First-principles data

According to PBEsol, a B2 AlOs(2 1 1) slab has a surface energy γ of 2.82 J/m2.
At the r²SCAN+rVV10 level, the (201) surface of Bi5Se5S2 (C2/m) shows a surface energy γ of 0.37 J/m2.
According to r2SCAN, a Rb$_{3}$BP$_{2}$(2 2 $\bar{1}$) slab (C2/c) has a surface energy γ of 0.24 J/m2.
According to r2SCAN, the (30-2) surface of CdAl4As4S (Cm) has a surface energy γ of 0.76 J/m2.
According to r2SCAN, a Ga$_{4}$Ba$_{3}$O$_{9}$(1 0 1) slab (P$\bar{1}$) has a surface energy γ of 0.79 J/m2.
At the r2SCAN level, an AlNi$_{6}$W(0 0 1) slab (P4/mmm) (no spin) shows a surface energy γ of 2.18 J/m2.
According to r2SCAN, a FeSmSrO$_{4}$(1 0 3) slab (I4mm) has a surface energy γ of 1.23 J/m2.
According to PBEsol, an orthorhombic MgGeN$_{2}$(1 2 0) slab (Pna2$_{1}$) has a surface energy γ of 1.86 J/m2.
At the r2SCAN level, an IrBa$_{3}$(10$\bar{1}$0) slab (P6$_{3}$/mcm) shows a surface energy γ of 0.21 J/m2.
At the r2SCAN level, a Co$_{12}$Lu$_{2}$P$_{7}$(10$\bar{1}$0) slab (P$\bar{6}$) shows a surface energy γ of 1.95 J/m2.
At the r2SCAN level, a WTiB(1 3 1) slab (Cmcm) shows a surface energy γ of 3.36 J/m2.
At the r2SCAN level, the (10-10) surface of MgCd7O8 (P3m1) shows a surface energy γ of 0.91 J/m2.
According to r²SCAN+rVV10, the (101) surface of orthorhombic Sb2Se3 (Pnma) has a surface energy γ of 0.27 J/m2.
At the r2SCAN level, an Al(1 1 1) slab (Fm$\bar{3}$m) shows a surface energy γ of 0.94 J/m2. As measured, Al (Fm-3m) has a mean surface energy of 0.98 J/m² (crystal-vapor).
According to r2SCAN, an AlV$_{6}$Ge(0 0 1) slab (P4/mmm) has a surface energy γ of 2.16 J/m2.
According to r²SCAN+U, a WLiP$_{2}$O$_{7}$(0 0 1) slab (C2) has a surface energy γ of 1.14 J/m2.
At the r2SCAN level, the (10-17) surface of Mn2Fe5Al (R-3m) shows a surface energy γ of 1.96 J/m2.
At the r2SCAN level, a GaPd$_{2}$Mg$_{2}$(1 1 1) slab (C2/c) shows a surface energy γ of 1.13 J/m2.
At the r²SCAN+rVV10 level, the (011) surface of Ga2TiO5 (Cmcm) shows a surface energy γ of 1.04 J/m2.
According to r2SCAN, a M-NbNdO$_{4}$(2 2 $\bar{1}$) slab has a surface energy γ of 1.12 J/m2.
At the r2SCAN level, a Ga$_{2}$Cu$_{3}$Ca(2 0 1) slab (Cmmm) shows a surface energy γ of 1.12 J/m2.
At the r²SCAN+rVV10 level, a TiBi$_{2}$O$_{5}$(1 1 0) slab (Cmc2$_{1}$) shows a surface energy γ of 0.98 J/m2.
According to r2SCAN, the (100) surface of Co4SnSb12 (Im-3) (no spin) has a surface energy γ of 0.71 J/m2.
According to r2SCAN, a TlPdTm$_{4}$(3 3 1) slab (F$\bar{4}$3m) has a surface energy γ of 1.21 J/m2.